Computed values

r2SCAN+rVV10 gives a polar o-phase (Pca21) HfO2 (001) film with 6 layers of metal ions and vacuum on both sides (polar axis c, 1×2 cell, with 2 × (OH⁻ added on the positive face and H⁺ added on the negative face), doped with 1 Ba for Hf and 1 O vacancy per 52 Å² cell, dopants in the outermost cation layer at the polarization's positive face) (remark: this method missed its lab check; the doped film is only metastable with the dopants in the middle; includes a lasting rearrangement of the host with the dopants in the middle) a segregation energy from the film's middle (negative if favorable) of -2.502 eV per Ba.